DFT results

EAM (force field) predicts that TiW2 (I4/mmm) has a mean atomic volume of 16.4 A^3/atom.

DFT (PBEsol) predicts that CrMoRu6Al4 (Amm2) has a DOS near EF (about ±0.4 eV) of 0.498 states/eV per atom, a spin polarization near EF of 32.44 %, a maximum spin magnetic moment on a single atom of 1.364 Bohr magnetons and a CrRu3Al2–MoRu3Al2 mixing energy (Cmmm endmembers as reference) of -3.768 meV/atom.

PET-MAD-S 1.6 (machine-learned potential) predicts that the neutral Zr self-interstitial in Zr5Sb3 (P6_3/mcm) (32-atom cell, Zr-rich) has an energy of formation of 1.69 eV.

DFT (r2SCAN) predicts that ordered CdS0.8Se0.2 (Cm) has a cell parameter a of 7.266 Å, a b-axis length of 4.195 Å and a c-axis lattice parameter of 17.31 Å.

DFT (r2SCAN) gives a (100)-oriented surface of Cs2PbBrI3 (Immm) (8.8 Å film) a surface energy of 0.13 J/m2.

BEEF-vdW gives the (100) surface of NbW4 (C2/m) (19.4 Å film) a DOS near EF (about ±0.2 eV) of 0.536 states/eV per atom.

WC predicts that Ag substituting for Pt (next to 10 Pt and 2 W) in WPt8 (I4/mmm) (1 in 24) (remark: doubtful: it includes the strain energy of another functional's geometry) has a substitutional energy of 0.63 eV.

DFT (r2SCAN) gives a slab model of the (110) surface of Co4Cu (about 12 Å thick ({210} on the underlying cubic axes), with Ru for the outermost Co) a magnetic moment per atom of 1.52 μB per atom.

r2SCAN+SOC predicts that a neutral Zn vacancy (site 1 of 2) in Zr4Zn3Al (P4/mmm) (32-atom cell, from the pure elements) (remark: doubtful: it includes the strain energy of another functional's geometry) has an energy of formation of 1.99 eV.

DFT (r2SCAN) predicts that a neutral S-on-Cu antisite in BaCu3S3 (R-3) (28-atom cell, from the pure elements) has an energy of formation of 2.01 eV.

LAK gives a neutral Al antisite on the Si site in pyrope (Mg3Al2Si3O12) (80-atom cell, from the pure elements) (remark: doubtful: it includes the strain energy of another functional's geometry) an energy of formation of 2.71 eV.

hybrid DFT (HSE06) gives a (100)-oriented surface of La3RhAu (Cmcm) (8.2 Å film) a vacuum work function of 2.80 eV.

BLYP gives NiBiTe (P3m1) a DOS near EF (about ±0.4 eV) of 0.466 states/eV per atom.

vdW-DF3-opt2 gives a (100)-oriented surface of TiNbSb (I4mm) (3.5 Å film) a DOS near EF (about ±0.2 eV) of 1.122 states/eV per atom.

MS-B86bl predicts that Y3AgZn2 (P4/mmm) (remark: doubtful: it includes the strain energy of another functional's geometry) has a formation enthalpy of -0.39 eV/atom.

DFT (PBEsol) predicts that a (100)-oriented surface of BaCuBi (I4_1md) (9.4 Å film) has a vacuum work function of 2.90 eV.

r2SCAN+SOC gives a neutral C interstitial in La4IrPdTe2 (P2/m) (32-atom cell, from the pure elements) (remark: doubtful: it includes the strain energy of another functional's geometry) an energy of formation of 1.46 eV.

GLLB-SC gives a sheet of Sn2PtS4Se2 (Cm) (2 layers) a hole effective mass (harmonic mean over directions) of 0.443 m₀.

HSE12s gives imiterite Ag2HgS2 a theoretical electronic band gap of 1.58 eV.

HISS gives a neutral Ti interstitial in Ti3VC3 (Cmcm) (28-atom cell) a DOS near EF (about ±0.4 eV) of 0.289 states/eV per atom.

DFT-LDA predicts that a nanosheet of WReSSe3 (Pmn2_1) (2 layers) (remark: doubtful: the cells may differ in a second way, such as a distortion that only some of them made, so their differences needn't come from the stated change) has a vacuum work function of 4.51 eV.

HSE12s gives a (10-11)-oriented surface of hexagonal diamond Si (13.2 Å film, hydrogen-capped) a VBM depth below vacuum of 4.93 eV.

DFT (r2SCAN) gives InGa6As7 (Cm) a cell parameter a of 7.016 Å, a b-axis length of 4.053 Å and a c-axis lattice parameter of 23.31 Å.

DFT (PBEsol) gives Nb3W2Mo4 (P-3m1) an elastic stiffness constant C44 of 132.3 GPa, a ν_VRH of 0.311, a polycrystalline longitudinal sound velocity of 5.864 km/s, a polycrystalline shear wave velocity of 3.070 km/s and a Debye characteristic temperature from elastic data of 405.5 K.